First-principles data

Crystal & System & Functional & Remark & Result \\
\hline
gallium(III) nitride & nitrogen-site vacancy, charge +2, spin 1/2, about C3v symmetry, nucleus: Ga with 3 N at 1.88 Å, 3.58 Å from the atom with the most spin & HSE06 hybrid DFT & this charge is never the stable one & ⁶⁹Ga nuclear quadrupole coupling eQV_zz/h 93.3 MHz; EFG asymmetry (V$_{xx}$ − V$_{yy}$)/V$_{zz}$ 0.00; Voronoi atomic spin population ρ 0.118 electrons; p-projected spin magnetization within the atom's PAW sphere 0.024 electrons; integrated d spin density inside the atomic PAW sphere 0.006 electrons \\
wurtzite Al$_{0.67}$Sc$_{0.33}$N doped with 16.7% La on the cation sites & (0001) film, in-plane biaxial strain -1%, a single quasi-random Al$_{24}$Sc$_{16}$La$_{8}$N$_{48}$ configuration & r2SCAN+rVV10 & - & density 4.215 g/cm^3; ω$_{eff}$,⊥ of the polar phonons (⊥ c) 467 1/cm; effective polar phonon frequency along c 417 1/cm \\
gaseous CF3CH=CHF & name: (E)-1,3,3,3-tetrafluoropropene & ωB97M-V//ωB97X-D3(BJ) & - & ionisation energy (vertical) 11.13 eV; AIE 10.68 eV \\
OH-terminated amorphous HfO$_{2}$ (6.7 OH nm⁻²) & reaction C6H6N* + H2 → aniline + H* at a full inhibitor layer of aniline (bound by aniline + OH* → C6H6N* + H2O; 4.2 per nm²), 1.19 nm² surface unit cell & optB88-vdW//r2SCAN+rVV10 & r2SCAN+rVV10 missed its lab check on layers' densities and losses; a lower path may exist; one patch of a glass that a learned potential made & activation energy E$_{a}$ referenced to the adsorbed state 1.08 eV; apparent activation energy relative to the separated reactants 1.02 eV \\